DFT results

Formula & Symmetry & Functional & Calculated bandgap [eV] \\
\hline
Br1 H2 O2 Sc1 & P2₁/m & r2SCAN+rVV10 & 2.6 \\